Computed values

crystal & system & functional & remark & base-10 logarithm of the uptake rate on Mo(110) relative to ZrO₂ at 250 °C \\
\hline
bare Mo(110) versus hydroxylated monoclinic ZrO2(-111), with 4.5 bridging OH per nm² & initial uptake of MoCl5 after the inhibitor 3-hexyne (100 Pa; a full layer wherever it stays), precursor at 10 Pa & transition-state theory on r2SCAN+rVV10 (no better than guessing on published processes) & this method missed its lab check on sticking probabilities; first steps on ideal surfaces, not a film's selectivity; this approach missed its lab check on selectivity; uptake on Mo(110) is rough; uptake on ZrO2 is rough & 0.0 \\